Crystal  Symmetry  Theory  Enthalpy of formation [eV per atom]
La4MgMo2O12 (lanthanum magnesium molybdenum oxide)  P-1  r²SCAN+U  -3.1
Ra4In6O13 (radium indium oxide)  Iba2  HSE  -1.9